Simulation summary

- Cd3Be2STe4 (#44), at 6 GPa: PBEsol (remark: without LO-TO splitting) maximum zone-center phonon frequency (no LO-TO splitting) 605 cm^-1
- TaSi2CGe2 (#44): r2SCAN+rVV10 (remark: doubtful: it includes the strain energy of another functional's geometry) formation energy 0.28 eV per atom
- ZrIrAuAl (F-43m): SevenNet-l3i5 (machine-learned potential) formation energy -0.59 eV per atom
- Nb2Ba2O7 (#12), +1.5% uniaxial strain along [010]: PBEsol calculated Eg (direct) 4.373 eV